Calculations on the (100) surface of Mn$_5$Co$_6$Si in Immm, No. 71 with r2SCAN yield a workfunction of 4.47 eV. Calculations on the (111) surface of V5C2 in C2/m with r2SCAN yield a workfunction of 3.91 eV. Calculations on the (10$\bar{1}$0) surface of LaAu$_3$ in P6$_3$/mmc, No. 194 with r2SCAN yield a workfunction of 4.29 eV. With r2SCAN, we obtain for the (100) surface of SrRhPtSn$_2$ in P4/nmm, No. 129 a workfunction of 3.87 eV.